| Compound | Symmetry | Functional | Result |
|---|---|---|---|
| Tl2MgU2Se6 | C2/m | r2SCAN+rVV10 | formation energy from the elements -1.21 eV per atom |
| LaZn2Al2 | No. 139 | DFT-r2SCAN | EFG V_zz (La) 6.21 ×10²¹ V/m²; asymmetry parameter of the electric field gradient at La 0.00; La quadrupolar coupling magnitude 30.9 MHz; frequency of the uppermost La NQR line 6.63 MHz; EFG V_zz (Zn) 0.11 ×10²¹ V/m²; asymmetry parameter of the electric field gradient at Zn 0.00 |
| RbHg2O2 | No. 2 | r2SCAN shifted to the HSE06 gap | n (λ = 589 nm, E at 50° to c) 2.18; refractive index at 589 nm in a direction 34° from the a axis 2.19; refractive index at 589 nm for light polarized at 34° to b 2.54 |
| Cu2B2Se3S | No. 5 | DFT-r2SCAN | B/G 1.81; compressional wave velocity 5.77 km s⁻¹; shear wave velocity 3.25 km s⁻¹; Debye velocity 3.62 km s⁻¹; Θ_D 426 K; glass limit of κ_lat 1.1 W/(m·K) |